Within transition-state theory on rev-vdW-DF2//r2SCAN+rVV10, TiCl4 adsorbed on a full inhibitor layer of acetic acid (bound by AcOH + OH* → C2H3O2* + H2O; 3.4 per nm²) on amorphous SiO<sub>2</sub> surface with an OH density of 4.1 nm⁻² (1.45 nm² surface unit cell) (remark: not checked against measurements; one patch of a glass that a learned potential made; the slab has a lower form; with estimated vibrations) is found to have an Arrhenius desorption activation energy of the intact molecule at 250 °C of 0.64 eV, a log10 of the rate constant for non-dissociative desorption in s⁻¹ at 150 °C of 9.9, a log10 of the rate constant for non-dissociative desorption in s⁻¹ at 250 °C of 11.4 and a log10 of the rate constant for non-dissociative desorption in s⁻¹ at 350 °C of 12.4. Bis(ethylcyclopentadienyl)ruthenium adsorbed on a full inhibitor layer of butylphosphonic acid (bound by BuPO3H2 + OH* → PC4H10O3* + H2O; 5.6 per nm²), less one molecule per cell, on Cu<sub>2</sub>O(100) with bridging OH at an areal density of 5.6/nm², standing in for copper's native oxide (1.43 nm² surface unit cell) was studied in transition-state theory on HSE06-D3(BJ)//r2SCAN+rVV10 (remark: not checked against measurements; the reference layer relaxed to a lower form; with estimated vibrations), where its Arrhenius desorption activation energy of the intact molecule at 250 °C equals 0.59 eV, its log10 of the rate constant for non-dissociative desorption in s⁻¹ at 150 °C equals 11.1 and its log10 of the rate constant for non-dissociative desorption in s⁻¹ at 250 °C equals 12.5. Within transition-state theory on r2SCAN+rVV10, RuO4 adsorbed on a full inhibitor layer of 1-hexyne (bound by BuCCH → C6H9* + ½ H2; 6.1 per nm²), less one molecule per cell, on clean Cu(111) surface (1.48 nm² surface unit cell) (remark: not checked against measurements; the inhibitors move aside, over an unknown barrier; with estimated vibrations) is found to have an Arrhenius desorption activation energy of the intact molecule at 250 °C of 3.68 eV, a log10 of the prefactor of molecular desorption in s⁻¹ at 250 °C of 17.0, a log10 of the rate constant for non-dissociative desorption in s⁻¹ at 150 °C of -26.8, a log10 of the rate constant for non-dissociative desorption in s⁻¹ at 250 °C of -18.4 and a log10 of the rate constant for non-dissociative desorption in s⁻¹ at 350 °C of -12.7. Benzotriazole adsorbed on amorphous Al<sub>2</sub>O<sub>3</sub> surface with an OH density of 7.2 nm⁻² (1.11 nm² surface unit cell) was studied in transition-state theory on optB88-vdW//r2SCAN+rVV10 (remark: not checked against measurements; includes a surface proton's move; one patch of a glass that a learned potential made; the slab has a lower form), where its Arrhenius desorption activation energy of the intact molecule at 250 °C equals 1.42 eV, its log10 of the rate constant for non-dissociative desorption in s⁻¹ at 150 °C equals 1.4, its log10 of the rate constant for non-dissociative desorption in s⁻¹ at 250 °C equals 4.7, its log10 of the rate constant for non-dissociative desorption in s⁻¹ at 350 °C equals 6.9 and its log10 of the rate constant for non-dissociative desorption in s⁻¹ at 450 °C equals 8.4. Within transition-state theory on rev-vdW-DF2//r2SCAN+rVV10, C6H6 adsorbed on amorphous HfO<sub>2</sub> surface with an OH density of 6.7 nm⁻² (1.19 nm² surface unit cell) (remark: not checked against measurements; one patch of a glass that a learned potential made) is found to have an Arrhenius desorption activation energy of the intact molecule at 250 °C of 0.48 eV, a log10 of the rate constant for non-dissociative desorption in s⁻¹ at 150 °C of 9.4, a log10 of the rate constant for non-dissociative desorption in s⁻¹ at 250 °C of 10.5, a log10 of the rate constant for non-dissociative desorption in s⁻¹ at 350 °C of 11.2 and a log10 of the rate constant for non-dissociative desorption in s⁻¹ at 450 °C of 11.7. Hf(NO3)4 adsorbed on hydroxylated monoclinic ZrO2(-111), with 4.5 bridging OH per nm² (1.33 nm² cell) was studied in transition-state theory on ωB97M-V//r2SCAN+rVV10 (remark: not checked against measurements; includes a rearrangement of the surface; the adsorbed molecule has a nearly broken bond), where its Arrhenius desorption activation energy of the intact molecule at 250 °C equals 3.84 eV, its log10 of the rate constant for non-dissociative desorption in s⁻¹ at 150 °C equals -25.9, its log10 of the rate constant for non-dissociative desorption in s⁻¹ at 250 °C equals -17.1, its log10 of the rate constant for non-dissociative desorption in s⁻¹ at 350 °C equals -11.2 and its log10 of the rate constant for non-dissociative desorption in s⁻¹ at 450 °C equals -6.9. Within transition-state theory on r2SCAN+rVV10, bis(tert-butylimido)bis(dimethylamido)molybdenum adsorbed on a full inhibitor layer of 3-hexyne (bound by hexyne → C6H9* + ½ H2; 2.8 per nm²), less one molecule per cell, on clean TiN(100) (1.78 nm² surface unit cell) (remark: not checked against measurements; with estimated vibrations) is found to have an Arrhenius desorption activation energy of the intact molecule at 250 °C of 0.95 eV, a log10 of the prefactor of molecular desorption in s⁻¹ at 250 °C of 19.7, a log10 of the rate constant for non-dissociative desorption in s⁻¹ at 150 °C of 8.3, a log10 of the rate constant for non-dissociative desorption in s⁻¹ at 250 °C of 10.5 and a log10 of the rate constant for non-dissociative desorption in s⁻¹ at 350 °C of 12.0. Within transition-state theory on rev-vdW-DF2//r2SCAN+rVV10, Mo(CO)6 adsorbed on a full inhibitor layer of 1,2,4-triazole (bound by triazole + NH2* → C2H2N3* + NH3; 3.4 per nm²), less one molecule per cell, on amorphous Si<sub>3</sub>N<sub>4</sub> with surface densities of 4.3 NH<sub>2</sub> and 4.3 NH per nm² (1.16 nm² surface unit cell) (remark: not checked against measurements; one patch of a glass that a learned potential made; the slab has a lower form; with estimated vibrations) is found to have an Arrhenius desorption activation energy of the intact molecule at 250 °C of 0.50 eV, a log10 of the rate constant for non-dissociative desorption in s⁻¹ at 150 °C of 10.5, a log10 of the rate constant for non-dissociative desorption in s⁻¹ at 250 °C of 11.6 and a log10 of the rate constant for non-dissociative desorption in s⁻¹ at 350 °C of 12.4. Within transition-state theory on rev-vdW-DF2//r2SCAN+rVV10, (cyclopentadienyl)tris(dimethylamido)hafnium adsorbed on amorphous Si<sub>2</sub>N<sub>2</sub>O functionalized with NH<sub>2</sub> at 1.7/nm², OH at 3.4/nm² and NH at 3.4/nm² (1.18 nm² surface unit cell) (remark: not checked against measurements; one patch of a glass that a learned potential made; the slab has a lower form) is found to have an Arrhenius desorption activation energy of the intact molecule at 250 °C of 0.78 eV, a log10 of the rate constant for non-dissociative desorption in s⁻¹ at 150 °C of 10.2 and a log10 of the rate constant for non-dissociative desorption in s⁻¹ at 250 °C of 12.0. Within transition-state theory on r2SCAN+rVV10, H2 adsorbed on clean Ru(10-10) surface (0.92 nm² surface unit cell) (remark: r2SCAN+rVV10's magnetism here may be an artefact; the adsorbed molecule has a nearly broken bond) is found to have an Arrhenius desorption activation energy of the intact molecule at 250 °C of 0.69 eV, a log10 of the prefactor of molecular desorption in s⁻¹ at 250 °C of 14.5, a log10 of the rate constant for non-dissociative desorption in s⁻¹ at 150 °C of 6.3, a log10 of the rate constant for non-dissociative desorption in s⁻¹ at 250 °C of 7.9, a log10 of the rate constant for non-dissociative desorption in s⁻¹ at 350 °C of 9.0 and a log10 of the rate constant for non-dissociative desorption in s⁻¹ at 450 °C of 9.7. Ethanethiol adsorbed on bare W(110) (1.13 nm² cell) was studied in transition-state theory on rev-vdW-DF2//r2SCAN+rVV10 (remark: this method missed its lab check on desorption), where its Arrhenius desorption activation energy of the intact molecule at 250 °C equals 1.65 eV, its log10 of the rate constant for non-dissociative desorption in s⁻¹ at 150 °C equals -2.2, its log10 of the rate constant for non-dissociative desorption in s⁻¹ at 250 °C equals 1.6, its log10 of the rate constant for non-dissociative desorption in s⁻¹ at 350 °C equals 4.1 and its log10 of the rate constant for non-dissociative desorption in s⁻¹ at 450 °C equals 5.9. Within transition-state theory on rev-vdW-DF2//r2SCAN+rVV10, acetylacetone (enol) adsorbed on a-MoO<sub>3</sub> surface (4.1 OH nm⁻²) representing the native oxide of molybdenum (1.46 nm² surface unit cell) (remark: not checked against measurements; a structure isn't fully relaxed; one patch of a glass that a learned potential made) is found to have an Arrhenius desorption activation energy of the intact molecule at 250 °C of 0.73 eV, a log10 of the rate constant for non-dissociative desorption in s⁻¹ at 150 °C of 9.8, a log10 of the rate constant for non-dissociative desorption in s⁻¹ at 250 °C of 11.5 and a log10 of the rate constant for non-dissociative desorption in s⁻¹ at 350 °C of 12.6. Within transition-state theory on rev-vdW-DF2//r2SCAN+rVV10, MoCl5 adsorbed on a full inhibitor layer of acetylacetone (enol) (bound by Hacac → C5H7O2* + ½ H2; 2.7 per nm²), less one molecule per cell, on bare Co(0001) (1.47 nm² cell) (remark: not checked against measurements; the inhibitors move aside, over an unknown barrier; with estimated vibrations) is found to have an Arrhenius desorption activation energy of the intact molecule at 400 °C of 3.85 eV, a log10 of the rate constant for non-dissociative desorption in s⁻¹ at 250 °C of -19.2, a log10 of the rate constant for non-dissociative desorption in s⁻¹ at 400 °C of -10.9 and a log10 of the rate constant for non-dissociative desorption in s⁻¹ at 550 °C of -5.7. MoO2Cl2 adsorbed on clean Mo(110) surface (1.12 nm² surface unit cell) was studied in transition-state theory on optB88-vdW//r2SCAN+rVV10 (remark: not checked against measurements; a structure isn't fully relaxed; the adsorbed molecule has a nearly broken bond), where its Arrhenius desorption activation energy of the intact molecule at 250 °C equals 4.44 eV, its log10 of the rate constant for non-dissociative desorption in s⁻¹ at 150 °C equals -35.0, its log10 of the rate constant for non-dissociative desorption in s⁻¹ at 250 °C equals -24.9, its log10 of the rate constant for non-dissociative desorption in s⁻¹ at 350 °C equals -18.0 and its log10 of the rate constant for non-dissociative desorption in s⁻¹ at 450 °C equals -13.1. Butanal adsorbed on amorphous WO3 with 4.1 OH per nm² (a model of tungsten's native oxide) (1.46 nm² cell) was studied in transition-state theory on optB88-vdW//r2SCAN+rVV10 (remark: not checked against measurements; one patch of a glass that a learned potential made), where its Arrhenius desorption activation energy of the intact molecule at 250 °C equals 1.05 eV, its log10 of the rate constant for non-dissociative desorption in s⁻¹ at 150 °C equals 4.7, its log10 of the rate constant for non-dissociative desorption in s⁻¹ at 250 °C equals 7.2, its log10 of the rate constant for non-dissociative desorption in s⁻¹ at 350 °C equals 8.8 and its log10 of the rate constant for non-dissociative desorption in s⁻¹ at 450 °C equals 9.9.